DFT results

| formula | functional | remark | result |
|---|---|---|---|
| Pd(111) on Sr-ended SrSnO3(010) (orthorhombic perovskite structure) | r2SCAN+rVV10 | this method failed a lab check: a work of adhesion's change between two substrates | interfacial work of separation 1.07 J/m^2; work of adhesion (limited to the metal's work of cohesion) 1.07 J/m^2; contact angle θ 116 degrees |
| Cu(110) covered by PdCu3(110), fit 3 | r2SCAN+rVV10 | - | interfacial work of separation 4.32 J/m^2; closest atomic contact across the interface 2.54 Å; work function difference (PdCu3 minus Cu) -0.176 eV |